Calculated properties

Q: What does SCAN0 give for Li2AcGaSe3S (Cm)?
A: The calculated energy gap is 3.9 eV.

Q: What does DFT-PBEsol give for monoclinic ordered CdSiP0.5Sb1.5 (C2, no. 5)?
A: The mean atomic volume is 27 Å³/atom.

Q: What does DFT (r2SCAN) give for tetragonal SrMgZnSi2 (I-4m2, no. 119) (keeping the SrAgZnSi2 lattice)?
A: The ρ_ab (phonon-limited, 300 K) is 37.47 μΩ cm, the c-axis resistivity due to electron-phonon scattering at room temperature is 36.45 μΩ cm, the λ_ep is 0.228 and the mean free path of electrons at room temperature is 11.82 nm.

Task: estimate the hybrid DFT (HSE06) result for δ′-niobium nitride (-1.6% uniaxial strain parallel to [0001]).
Answer: calculated energy gap 0.0 eV
In the lab, unstrained NbN (δ, cubic, Fm-3m) shows a band gap of 0 eV (a metal, no gap).

Q: What does hybrid DFT (HSE06) give for trigonal In2Se (indium(I) selenide) (P-3m1, no. 164) (under biaxial strain of -0.5% in the (11-20) plane)?
A: The calculated energy gap is 0.0 eV.

Task: estimate the PET-OMat-S (machine-learned potential) result for monoclinic CoAuBi3 (P21/m, no. 11).
Answer: mean atomic volume 25 Å³/atom

Task: estimate the DFT-PBEsol result for rhombohedral Sb (R-3m) (-1% biaxial strain in the (11-20) plane).
Answer: calculated energy gap 0.0 eV
As measured, unstrained Sb (amorphous) has a band gap of 0.1 eV.

Task: estimate the vdW-DF2 result for rhombohedral Cu3Si2 (R-3m, no. 166).
Answer: mean atomic volume 14 Å³/atom

Task: estimate the PET-OMat-S (machine-learned potential) result for orthorhombic NiPd5In2Sn4 (Immm, no. 71).
Answer: transverse elastic wave velocity in the polycrystal 2.047 km s⁻¹ and Debye temperature Θ_D from the average sound velocity 250.2 K

Task: estimate the rMS-RPBEl result for ZrTiTa4Mo6 (C2/m) (at 7.5 GPa).
Answer: mean atomic volume 16 Å³/atom

Task: estimate the PET-OMAD-S (machine-learned potential) result for tetragonal BaMgSbF (P4/nmm, no. 129).
Answer: shear modulus (VRH average) 22.69 GPa, Young's modulus (Voigt–Reuss–Hill average) 56.94 GPa, second-order elastic constant C11 83.08 GPa, second-order elastic constant C12 14.66 GPa, second-order elastic constant C13 28.44 GPa and second-order elastic constant C33 46.08 GPa

Task: estimate the DFT-PBEsol result for monoclinic Ca4Mg2BiAsSb2 (Pm, no. 6).
Answer: transverse elastic wave velocity in the polycrystal 2.343 km s⁻¹ and Debye temperature Θ_D from the average sound velocity 254.8 K

Q: What does DFT (r2SCAN) give for monoclinic ordered Mg0.6Zn0.4O (C2/m, no. 12) (remark: doubtful)?
A: The directional harmonic mean hole mass ⟨1/m_h*⟩⁻¹ is 1.007 mₑ.

Task: estimate the hybrid DFT (HSE06) result for cubic NiSi2 (nickel disilicide) (Fm-3m, no. 225) (+2.25% shear, axes [110] and [001]).
Answer: electronic DOS in a window of about ±0.2 eV centered on the Fermi energy 0.238 states/eV per atom, mean carrier speed at the Fermi energy 7.471 10⁵ m/s, energy relative to the unstrained structure 1.345 meV per atom and τ 1.623 GPa

Task: estimate the DFT (r2SCAN) result for tetragonal Au2AgGa (I4/mmm, no. 139).
Answer: calculated energy gap 0.0 eV

Q: What does DFT (r2SCAN) give for AlB2-type scandium diboride?
A: The electronic DOS in a window of about ±0.2 eV centered on the Fermi energy is 0.281 states/eV per atom and the mean carrier speed at the Fermi energy is 6.316 10⁵ m/s.